Formula  Space group  Case  Method  Remark  Result
Zr5MnSb2  I4/mcm  -  DFT (PBEsol)  -  a-axis lattice constant 11.00 Å; lattice constant c 5.442 Å; density 7.609 g/cm³; average nearest-neighbor distance 2.771 Å; minimum nearest-neighbour distance 2.721 Å
Pd2PtAl  P4/mmm  -  DFT (r2SCAN)  -  density of states within about 0.4 eV of the Fermi energy 0.699 states/eV per atom; G_VRH 67.16 GPa; aggregate Young's modulus Y (VRH) 181.6 GPa; ΔH_mix relative to Pt3Al (Pm-3m) and Pd3Al (Pm-3m) -4.906 meV atom⁻¹; Poisson's ratio (Voigt–Reuss–Hill average) 0.352; longitudinal sound speed in the polycrystalline material 4.874 km/s
HfWSi  Pnma  point defect As_Si, 1 of 8 replaced  DFT (r2SCAN)  -  a-axis lattice constant 6.906 Å; b-axis lattice constant 3.511 Å; lattice constant c 8.154 Å; avg. dopant–NN distance (9 neighbors) 2.704 Å; ΔV/V (per-atom volumes) 0.353 %
Bi2S2Se  Immm  (010) surface plane, thickness t = 11.1 Å  TM  doubtful: it includes the strain energy of another functional's geometry  surface formation energy 0.2 J/m^2
Ca3Pd7Ag2  C2/m  point defect Ag_i^{0}, 36-site supercell  hybrid DFT (HSE06)  -  density of states within about 0.4 eV of the Fermi energy 0.263 states/eV per atom
HRhS2  Pmn2_1  -  TM  -  m_h* (harmonic average over directions) 0.920 m0
Ba2N2At  P-1  Eu substituting for Ba, 1 in 12  DFT (PBEsol)  -  density of states within about 0.4 eV of the Fermi energy 0.460 states/eV per atom; spin polarisation of the electronic states near the Fermi level 19.81 %; net magnetic moment of the simulation cell (spin only) 6.102 μ_B; highest spin magnetic moment among all atomic sites 6.468 μ_B
NbNiB2  Pnma  (001) surface plane, thickness t = 12.2 Å  r2SCAN+rVV10  -  work function 4.8 eV
BaGa  P6_3/mmc  point defect Ga_i^{0}, 24-site supercell  hybrid DFT (HSE06)  doubtful  density of states within about 0.4 eV of the Fermi energy 0.646 states/eV per atom
tetragonal SrTiO3  I4/mcm  point defect Mg_Sr, 1 of 8 replaced  PET-OMat-S (machine-learned potential)  -  substitutional energy 2.7 eV
Ti4InGeN2  P-6m2  (11-20) surface, 4.5 Å film  hybrid DFT (HSE06)  -  density of states within about 0.2 eV of the Fermi energy 0.436 states/eV per atom
TiCr2  Fd-3m  W substituting for Ti, 1 in 8  rev-vdW-DF2  -  density of states within about 0.4 eV of the Fermi energy 0.709 states/eV per atom
Zr2Ti3Ir  R-3m  point defect Hf_Ti, 1 of 12 replaced  hybrid DFT (HSE06)  -  density of states within about 0.4 eV of the Fermi energy 0.902 states/eV per atom
YHBrI  R3m  -  HSE06+D3  -  calculated min. direct gap 4.366 eV
NaZr2TiF11  C2/m  S substituting for F (site 1 of 5), 1 in 22  DFT (r2SCAN)  -  a-axis lattice constant 9.308 Å; b-axis lattice constant 6.642 Å; lattice constant c 7.937 Å; avg. dopant–NN distance (2 neighbors) 2.491 Å; ΔV/V (per-atom volumes) -2.117 %
In3Ga4AsSb6  Cm  -  DFT (PBEsol)  -  calculated HOMO-LUMO gap 0.000 eV
V3Co7  C2/m  (100) surface plane, thickness t = 18.6 Å  DFT (r2SCAN)  -  average nearest-neighbor distance 2.373 Å; slab thickness d between the centres of the outermost atoms 17.05 Å; minimum nearest-neighbour distance 2.244 Å
Ge2Sb4SeTe7  Pm  point defect Se_Sb^{0} (site 1 of 4), 28-site supercell  r2SCAN+rVV10  -  average outward breathing displacement of the defect's nearest neighbours 0.085 Å; greatest distance moved by any host atom 0.667 Å
RhSnTe  P2_1/c  (110) surface plane, thickness t = 8.8 Å  r2SCAN+rVV10  -  E_vac − E_VBM 4.9 eV
BaSi2  P6/mmm  point defect Mg_Si, 1 of 24 replaced  DFT (PBEsol)  -  density of states within about 0.4 eV of the Fermi energy 0.482 states/eV per atom
Hf4CuZn  P4/mmm  (110) surface plane, thickness t = 8.9 Å  DFT (r2SCAN)  -  average nearest-neighbor distance 2.761 Å; slab thickness d between the centres of the outermost atoms 6.988 Å; minimum nearest-neighbour distance 2.676 Å
NbNiGe  Pnma  (100) surface, 12.5 Å film  hybrid DFT (HSE06)  doubtful: it includes the strain energy of another functional's geometry  surface formation energy 2.9 J/m^2
Rh5Cu  C2/m  (010) surface, 5.6 Å film  MACE-MPA-0 (machine-learned potential)  -  surface formation energy 2.1 J/m^2
Mo2PtC  P-3m1  (10-10) surface plane, thickness t = 7.5 Å  DFT (r2SCAN)  -  density of states within about 0.2 eV of the Fermi energy 0.614 states/eV per atom
InCoSb  F-43m  Ir substituting for Co, 1 in 8  PBEsol+DMFT  -  largest lasting magnetic moment of any d shell in the paramagnetic regime 0.174 μ_B; largest instantaneous d-shell magnetic moment 1.353 μ_B
ZrCu4Al  F-43m  Cd substituting for Al, 25% Cd  hybrid DFT (HSE06)  -  density of states within about 0.4 eV of the Fermi energy 0.379 states/eV per atom
LiNbO3-type MgTiO3  R3c  Sc substituting for Ti, 1 in 8  DFT (PBEsol)  doubtful: the moment doesn't fit the electron count, so bands are partly filled on this k-mesh  net magnetic moment of the simulation cell (spin only) 0.888 μ_B; highest spin magnetic moment among all atomic sites 0.086 μ_B
Co5Si  P4/mmm  (101) surface, 9.9 Å film  hybrid DFT (HSE06)  -  net magnetization 1.4 Bohr magnetons per atom
Cd4Sn8Zn4O15N  Cm  -  HSE06+D3(BJ)  -  calculated width of the largest electronic gap close to E_F 0.211 eV; calculated HOMO-LUMO gap 0.211 eV; highest spin magnetic moment among all atomic sites 0.244 μ_B
TaRhCo4  F-43m  Sc substituting for Ta, 1 in 4  PBEsol+DMFT  -  largest lasting magnetic moment of any d shell in the paramagnetic regime 0.655 μ_B; largest instantaneous d-shell magnetic moment 1.563 μ_B
Sn2SSe2Te  Imm2  point defect In_Sn (next to 1 S, 3 Se and 2 Te), 1 of 12 replaced  hybrid DFT (HSE06)  -  density of states within about 0.4 eV of the Fermi energy 0.102 states/eV per atom
LaAuGaAl2  -  (100) film, about 9 Å thick ({100} on the underlying tetragonal axes), with Sn for the outermost Al  HSE12s  -  calculated E_gap 0.0 eV